Computed values

At the DFT (PBEsol) level, MgZnS2 (P-4m2) (-1% biaxial strain in the (001) plane) shows an energy relative to the unstrained cell of 1.105 meV/atom and a mean in-plane stress, positive in tension of -0.719 GPa.

At the HSE06 hybrid DFT level, rhombohedral Ba$_{2}$GaAl (R3m, #160) (+1.5% (0001) biaxial strain) shows an energy relative to the unstrained cell of 3.860 meV/atom and a mean in-plane stress, positive in tension of 0.986 GPa.

According to HSE06 hybrid DFT, orthorhombic WInO$_{4}$ (Cmmm, #65) (+1% (001) biaxial strain) has an energy relative to the unstrained cell of 2.528 meV/atom and a mean in-plane stress, positive in tension of 3.381 GPa.

According to PET-OMat-S (machine-learned potential), hexagonal NaYO$_{2}$ (P6$_{3}$/mmc, #194) (under uniaxial strain of +2% in the [11$\bar{2}$0] direction, other dimensions fixed) has an energy relative to the unstrained cell of 3.566 meV/atom and a uniaxial stress, positive in tension of 3.904 GPa.

At the MACE-MPA-0 (machine-learned potential) level, monoclinic MgHg$_{2}$S$_{3}$ (Cc, #9) (uniaxially strained by +3.6% along [010]) shows an energy relative to the unstrained cell of 4.792 meV/atom and a uniaxial stress, positive in tension of 1.661 GPa.

At the DFT (PBEsol) level, tetragonal scheelite BiVO$_{4}$ (-3% (110) biaxial strain) shows an energy relative to the unstrained cell of 15.05 meV/atom and a mean in-plane stress, positive in tension of -6.269 GPa.

At the DFT (PBEsol) level, monoclinic MoGeO$_{2}$ (C2/m, #12) (-2% (010) biaxial strain) (remark: doubtful) shows an energy relative to the unstrained cell of 8.940 meV/atom.

At the r2SCAN meta-GGA level, rhombohedral Sr2AsBr (R-3m, no. 166) ((0001) plane strained biaxially by +2.4%) shows an energy relative to the unstrained cell of 7.708 meV/atom and a mean in-plane stress, positive in tension of 1.508 GPa.